pristine surface of amorphous InGaZnO4, Cl atom (in a molecule with no bond to the surface; bonded to 2 F) of intact adsorbed ClF3, adsorbed at a surface density of 0.86 × 10¹⁴ per cm²
functional: r²SCAN ΔSCF on r²SCAN+rVV10 geometries
remark: not checked against measurements; one small patch, and a learned potential made the glass; partly dissociated, with a bond stretched by over 18%; at best metastable, as a reacted form is lower
initial-state part of the Cl 2p3/2 shift (relative to Cl bonded to 3 F in gaseous ClF3): -0.46 eV